Computed values

Crystal; Case; Theory; Density of states within about 0.4 eV of the Fermi level [states/eV per atom]
hexagonal close-packed Al; (10-10) facet, 4.9 Å thin film; PBEsol; 0.483